SnNi$_2$Sb in P$\bar{6}$m2, #187, (11$\bar{2}$0) plane strained biaxially by +0.75%; DFT-PBEsol; spectral reflectance at 589 nm: 54.58 %; real part of the complex refractive index at 589 nm: 2.591; imaginary part of the refractive index at 589 nm: 3.150; real part of the complex refractive index at 193 nm: 1.160; imaginary part of the refractive index at 193 nm: 2.158
FeTlO3 in R-3, no. 148; AK13; spectral reflectance at 589 nm: 38.60 %; real part of the complex refractive index at 589 nm: 2.716; imaginary part of the refractive index at 589 nm: 1.971; real part of the complex refractive index at 193 nm: 1.196; imaginary part of the refractive index at 193 nm: 1.571
ZnEuSbF in P4/nmm, #129; DFT-r2SCAN; spectral reflectance at 589 nm: 28.12 %; real part of the complex refractive index at 589 nm: 3.204; imaginary part of the refractive index at 589 nm: 0.396; real part of the complex refractive index at 193 nm: 0.696; imaginary part of the refractive index at 193 nm: 1.782
GaIn$_5$As$_3$Sb$_3$ in Pmm2, #25, (100) plane strained biaxially by +0.75%; DFT-r2SCAN; spectral reflectance at 589 nm: 39.30 %; real part of the complex refractive index at 589 nm: 3.933; real part of the complex refractive index at 193 nm: 0.939; imaginary part of the refractive index at 193 nm: 2.224